DFT results

[r²SCAN, from the Fermi surface] Ti2NbW3O7 [P4mm]: average unscreened plasma frequency = 3.61 eV
[r²SCAN+rVV10] MgSc2Te4 [R-3m]: mean atomic volume = 28.9 Å3/atom
[hybrid DFT (HSE06)] HgCdV4O12 [P-1]: calculated E_g^SOC = 3.16 eV
[DFT (r2SCAN)] La3NiN3 [P4/mmm]: ρ_calc = 6.99 g/cm^3, cohesion energy = 5.72 eV/atom, total DOS at the Fermi energy = 0.272 per eV per atom
[BEEF-vdW] Al3B4N [Cm], compare: elements: energy of formation ΔE_f at the BEEF-vdW level = -0.284 eV/atom, standard deviation σ_BEEF of the formation energy E_f = 0.122 eV/atom
[hybrid DFT (HSE06)] KLiO [P4/nmm]: calculated lowest direct bandgap = 5.10 eV
[DFT (r2SCAN)] Y2Zr2TcH6 [I4/mmm]: ω_log (r2SCAN) = 28.3 meV, electron–phonon coupling constant times mean square phonon energy in r2SCAN = 911 meV²
[DFT (r2SCAN)] Lu2NH2 [P-3m1]: ΔH_f = -1.27 eV/atom
[DFT (PBEsol)] KBa2Cu3P3 [P-6m2]: ΔH_f = -0.61 eV/atom
[DFT (r2SCAN)] Hg3TaF6 [P-31m]: smallest principal plasma frequency ħω_p = 0.07 eV, solar absorptance of a flat surface = 35 %
[DFT (r2SCAN)] NaScTi2O6 [Pm]: ρ_calc = 4.14 g/cm^3, energy relative to competing phases = 10 meV per atom, cohesion energy = 6.42 eV/atom
[DFT (r2SCAN)] Ti2Nb3S2 [I4/mmm]: mean atomic volume = 17.2 Å3/atom
[r²SCAN+rVV10] NaSmSe2 [R3m]: ΔH_f = -1.93 eV/atom
[r²SCAN+rVV10] CaSnS2 [P4/nmm]: magnetic moment per atom = 0.00 μB per atom
[DFT (r2SCAN)] RbBr2Cl [R3m]: mean atomic volume = 33.1 Å3/atom
[hybrid DFT (HSE06)] SrGa2SnO6 [R-3]: calculated lowest direct bandgap = 5.08 eV, ρ_calc = 5.29 g/cm^3, energy relative to competing phases = 38 meV per atom
[DFT (r2SCAN)] Rb3TbCl6 [R3]: maximum thickness-extensional electromechanical coupling k_t² = 7.3 %, maximum longitudinal piezoelectric stress coefficient = 0.24 C m⁻², maximum effective transverse piezoelectric coefficient e31,f = 0.20 C m⁻², maximum energy harvesting figure of merit e31,f²/ε = 0.7 GPa, hydrostatic charge constant (d_h) = 16.2 pC/N
[r²SCAN+rVV10] beta-GaS: frequency of the softest optical mode at the Brillouin-zone center = 23 cm^-1, maximum zone-center phonon frequency with LO-TO splitting = 366 cm^-1
[DFT (r2SCAN)] NbRuAs [Ima2]: ΔH_f = -0.47 eV/atom
[r²SCAN+rVV10] GdAc4S5 [I4/m]: ΔH_f = -2.29 eV/atom
[rev-vdW-DF2] TlI [Cmcm]: magnetic moment per atom = 0.00 μB per atom
[DFT (r2SCAN)] CaTa3ON5 [Cmcm]: mean atomic volume = 12.3 Å3/atom
[DFT (PBEsol)] hexagonal La(OH)3: ΔH_f = -2.00 eV/atom [observed: formation enthalpy = -1408.7 kJ/mol (298 K)]
[hybrid DFT (HSE06)] GaGeSbO6 [P312]: magnetic moment per atom = 0.00 μB per atom
[anisotropic Eliashberg theory in PBEsol] Nb5W [Cmmm]: superconducting transition temperature from anisotropic Eliashberg theory = 8.9 K
[rev-vdW-DF2] Zr2SeBr5 [Amm2]: mean atomic volume = 30.8 Å3/atom
[hybrid DFT (HSE06)] YHfTaO6 [Pc]: calculated lowest direct bandgap = 4.99 eV, calculated E_g^SOC = 4.96 eV, ρ_calc = 8.35 g/cm^3, energy relative to competing phases = 62 meV per atom
[DFT (PBEsol)] LaAu2Si2 [I4/mmm]: bulk resistivity at room temperature = 15.8 μΩ cm
[DFT (r2SCAN)] cubic Na3Sb [Fm-3m]: static dielectric constant κ = 21.5
[hybrid DFT (HSE06)] CoP3 [Im-3]: calculated energy band gap = 0.00 eV [observed: band gap = 0.43 eV (skutterudite, 298 K)]
[DFT (PBEsol)] ThRu3C [Pm-3m]: phonon-limited resistivity along the most conductive direction at 300 K = 10.69 μΩ cm, resistivity anisotropy ρ_max/ρ_min = 1.00, ρ_ph(77 K) from Ziman's resistivity formula = 1.53 μΩ cm, phonon-limited TCR at 300 K = 0.37 % per K, electron mean free time in the Drude model at 300 K = 19.3 fs, Drude plasma frequency ω_p from PBEsol = 4.87 eV
[DFT (r2SCAN)] Mg4CdIn [Amm2]: magnetic moment per atom = 0.00 μB per atom